Simulation summary

| crystal | symmetry | case | functional | largest lasting moment of a d shell in the paramagnet [μB] | largest instantaneous moment of a d shell [μB] | mass enhancement of the quasiparticles |
|---|---|---|---|---|---|---|
| Ta5Fe | P4/mmm | (110) surface, 6.7 Å film | PBEsol+DMFT | 0.812 | 1.891 | 1.156 |